Computed values

interstitial H in a non-crystalline In-Ga-Zn mixed oxide (In:Ga:Zn = 10:1:1 by moles of metal), N = 177 atoms, sample 6, EF − E_CBM = 0, with respect to ½H₂ / r²SCAN (remark: a learned potential made the glass; not checked against measurements) / formation energy E^f[X^q] of the lowest-energy site, q = +1: -1.69 eV / defect formation energy at the lowest-energy site (q = -1, only the hydride counted for q = -1): 0.78 eV
vacant O site in amorphous In–Ga–Zn oxide (In:Ga:Zn = 1:3:6), N = 154 atoms, sample 1, EF − E_CBM = 0, with respect to ½O₂ / DD-PBE0 (remark: a learned potential made the glass; not checked against measurements) / formation energy E^f[X^q] of the lowest-energy site, q = +2: 3.71 eV / formation energy E^f[X^q] of the lowest-energy site, q = 0: 2.57 eV
interstitial H in amorphous InGaZnO4 of low density (4.75 g/cm³), 168-atom sample no. 1, Fermi level at the conduction band minimum, against ½H2 / DD-PBE0 (remark: a learned potential made the glass; not checked against measurements; includes a lasting rearrangement of the glass) / energy of formation at the most favourable site as a hydroxyl group with two neighbouring trapped electrons (charge -1): -0.84 eV
vacant O site in amorphous In–Ga–Zn oxide (In:Ga:Zn = 1:1:4), N = 156 atoms, sample 5, EF − E_CBM = 0, with respect to ½O₂ / HSE06 (relaxed in HSE06) (remark: a learned potential made the glass; not checked against measurements; corrected for the glass's own relaxation) / formation energy E^f[X^q] of the lowest-energy site, q = +2: 2.32 eV
oxygen vacancy in amorphous mixed In–Ga oxide, metal ratio In:Ga = 1:5, N = 180 atoms, sample 1, EF − E_CBM = 0, with respect to ½O₂ / r²SCAN (remark: a learned potential made the glass; not checked against measurements) / formation energy E^f[X^q] of the lowest-energy site, q = +2: 2.62 eV / formation energy E^f[X^q] of the lowest-energy site, q = 0: 3.09 eV
interstitial H in amorphous In-Ga-Zn oxide (In:Ga:Zn = 1:3:2), 168-atom sample no. 5, Fermi level at the conduction band minimum, against ½H2 / r²SCAN (remark: a learned potential made the glass; not checked against measurements) / formation energy E^f[X^q] of the lowest-energy site, q = +1: -1.09 eV / defect formation energy at the lowest-energy site (q = -1, only the hydride counted for q = -1): 0.79 eV
H interstitial in amorphous In-Ga-O (In:Ga = 1:1), sample-averaged, EF = CBM, ½H₂ reference / HSE06 (remark: a learned potential made the glass; not checked against measurements) / formation energy E^f[X^q] of the lowest-energy site, q = +1: -1.15 eV / defect formation energy at the lowest-energy site (q = -1, only the hydride counted for q = -1): 0.90 eV
an O vacancy in amorphous In-Ga-Zn oxide (In:Ga:Zn = 1:1:2), 162-atom sample no. 6, Fermi level at the conduction band minimum, against ½O2 / HSE06 (remark: a learned potential made the glass; not checked against measurements) / formation energy E^f[X^q] of the lowest-energy site, q = +2: 2.72 eV / formation energy E^f[X^q] of the lowest-energy site, q = 0: 2.65 eV
an O vacancy in amorphous In-Ga-Zn oxide (In:Ga:Zn = 2:1:3), 162-atom sample no. 3, Fermi level at the conduction band minimum, against ½O2 / r²SCAN (remark: a learned potential made the glass; not checked against measurements; corrected for the glass's own relaxation) / formation energy E^f[X^q] of the lowest-energy site, q = +2: 1.44 eV
vacant O site in amorphous In–Ga–Zn oxide (In:Ga:Zn = 2:1:2), N = 161 atoms, sample 4, EF − E_CBM = 0, with respect to ½O₂ / HSE06 (relaxed in HSE06) (remark: a learned potential made the glass; not checked against measurements) / formation energy E^f[X^q] of the lowest-energy site, q = 0: 2.21 eV
H interstitial in amorphous In-Zn-O (In:Zn = 2:1), N = 168 atoms, sample 3, EF − E_CBM = 0, with respect to ½H₂ / DD-PBE0 (remark: a learned potential made the glass; not checked against measurements) / formation energy E^f[X^q] of the lowest-energy site, q = +1: -1.65 eV / defect formation energy at the lowest-energy site (q = -1, only the hydride counted for q = -1): 0.60 eV / energy of formation at the most favourable site as a hydroxyl group with two neighbouring trapped electrons (charge -1): -0.56 eV
an O vacancy in amorphous In-Ga oxide (In:Ga = 1:2), 180-atom sample no. 8, Fermi level at the conduction band minimum, against ½O2 / DD-PBE0 (remark: a learned potential made the glass; not checked against measurements; corrected for the glass's own relaxation) / formation energy E^f[X^q] of the lowest-energy site, q = +2: 2.95 eV